Calculated properties

## TaZn7Ge8As12P4 (space group P1, no. 1)
r²SCAN results
remark: the magnetic order is undecided
maximum local moment m_max: 0.45 μB
saturation magnetisation μ_0M_s: 0.02 T
magnitude of the spin polarization at the Fermi level: 42 %
energy change from FM to the most stable non-FM ordering: 1 meV per magnetic atom

## NaTbGeO4 (space group Pnma, no. 62)
r²SCAN results
bulk elastic modulus: 96 GPa

## YAgTe2 (space group P-421m, no. 113)
DD-RSH-CAM with spin-orbit coupling results
calculated band-gap energy: 1.5 eV

## OsSbTe (space group P21/c, no. 14)
r²SCAN results
magnetic moment: 0.0 μ_B/atom

## DyAsO4 (space group I41/amd, no. 141)
HSE06 results
remark: 4f levels left out
calculated band-gap energy: 6.1 eV

## MgAl2Te2S2 (space group R-3m, no. 166)
the study of doping limits (r2SCAN+rVV10, against HSE06's band edges) results
n-type doping limit below the CBM: 0.36 eV
p-type pinning energy relative to the VBM: 1.09 eV
lesser of the p-type doping limit above E_V and the n-type doping limit below E_C: 0.36 eV

## La2InGe2 (space group P4/mbm)
r²SCAN results
modulus of elasticity in shear: 36 GPa
E: 90 GPa

## Y3GaSi3 (space group Cmcm, no. 63)
r²SCAN results
enthalpy of formation: -0.8 eV/atom

## Tb2FeCo2 (space group Immm, no. 71)
r²SCAN results
bulk elastic modulus: 94 GPa

## GaAs, Ge_As center
the study of a defect (r2SCAN, against HSE06's band edges) results
ΔE_f of the defect at midgap under optimal growth conditions for its formation: 0.13 eV

## TlAgTe (space group Pnma, no. 62)
r²SCAN results
clamped-ion permittivity ε_∞ computed with the r2SCAN functional: 14.72

## inverse spinel NiFe2O4 (space group Imma, no. 74), (110) face, on: anion, u: Fe 1.5
r2SCAN+U with 1.5 eV on Fe results
E_ads(H) on an anion: -2.04 eV

## Ca5Ga6O14 (space group Cmc21, no. 36), H_i center
derived from HSE06, and from the study of a defect (r2SCAN, against HSE06's band edges) results
formation energy of H⁺ with the Fermi level at the H donor level: 1.47 eV

## CdAu2SnTe2Se2 (space group C2, no. 5)
HSE06 with spin-orbit coupling where it matters, at 300 K results
m*_DOS,h (HSE06): 0.83 m_e

## WRu2Be (space group Fm-3m)
r²SCAN results
V/N: 13 Å³ per atom

## B1 TaC
LDA results
enthalpy of formation: -0.7 eV/atom
experiment: formation enthalpy = -146.5 kJ/mol (298 K)